Simulation summary

compound, system, functional, remark, thermochemical reaction threshold ΔE(0 K) [eV]
the gas-phase dissociative electron attachment e⁻ + AlH3(NEtMe2) → AlH3⁻ + NEtMe2, -, CCSD(T)//ωB97X-D3(BJ), not checked against measurements, 1.01
gas-phase DEA channel TiF(NH2) + e⁻ → TiF⁻ + NH2, -, ωB97M-V//ωB97X-D3(BJ), not checked against measurements, 3.03
SiH2(NCO)⁺ + H + 2e⁻ channel in electron ionization of gaseous SiH3(NCO), -, PBE0-D3(BJ)//ωB97X-D3(BJ), not checked against measurements, 11.38
the gas-phase dissociative electron attachment e⁻ + Nb(NEt2) → Nb⁻ + NEt2, -, CCSD(T)//ωB97X-D3(BJ), not checked against measurements; an atom's spin-orbit lowering may be too small, 2.70
the gas-phase dissociative ionization e⁻ + ZnEt(NMe2) → ZnEt + NMe2⁺ + 2 e⁻, -, B2GP-PLYP-D3(BJ)//ωB97X-D3(BJ), "not checked against measurements; a ground state's spin is unsure; the ion is taken intact, though it has a lower isomer", 11.73
gas-phase dissociative ionization e⁻ + MgCp2 → MgCp + Cp⁺ + 2 e⁻, -, r2SCAN-D4//ωB97X-D3(BJ), not checked against measurements, 11.51
gas-phase dissociative ionization e⁻ + MoCl3(PMe3) → MoCl2(PMe3)⁺ + Cl + 2 e⁻, -, ωB97M-V//ωB97X-D3(BJ), not checked against measurements; a ground state's spin is unsure, 10.50
gas-phase ion-pair formation e⁻ + TiF4(NHMe2) → TiF3(NHMe2)⁺ + F⁻ + e⁻, -, ωB97M-V//ωB97X-D3(BJ), not checked against measurements, 8.89
gas-phase dissociative ionization e⁻ + RhMe(CO)2 → Rh(CO)2⁺ + CH3 + 2 e⁻, -, ωB97M-V//ωB97X-D3(BJ), not checked against measurements; a ground state's spin is unsure, 9.94
dipolar dissociation (DD) channel e⁻ + InH2(NH3) → H⁻ + [InH(NH3)]⁺ + e⁻ (gas phase), -, r2SCAN-D4//ωB97X-D3(BJ), not checked against measurements, 7.88
gas-phase dissociative electron attachment e⁻ + Fe(CO)4(NCMe) → Fe(CO)3(NCMe)⁻ + CO, NCMe: acetonitrile, PBE0-D3(BJ)//ωB97X-D3(BJ), not checked against measurements; the double hybrid and the other functionals disagree, 0.27
ionizing collision of an electron with a free CrO2Br molecule producing CrO2 + Br⁺ + 2e, -, PBE0-D3(BJ)//ωB97X-D3(BJ), not checked against measurements, 14.68
ionizing collision of an electron with a free GaOBr molecule producing GaBr + O⁺ + 2e, -, CCSD(T)//ωB97X-D3(BJ), not checked against measurements, 16.72
ionizing collision of an electron with a free TaCl4Br molecule producing TaCl3Br + Cl⁺ + 2e, -, PBE0-D3(BJ)//ωB97X-D3(BJ), not checked against measurements, 16.59
the gas-phase dissociative electron attachment e⁻ + LaCl3(C2H4) → LaCl3⁻ + C2H4, -, PBE0-D3(BJ)//ωB97X-D3(BJ), not checked against measurements, -0.79
gas-phase ion-pair formation e⁻ + Hf(OtBu)4 → Hf(OtBu)3⁺ + OtBu⁻ + e⁻, -, PBE0-D3(BJ)//ωB97X-D3(BJ), not checked against measurements, 9.00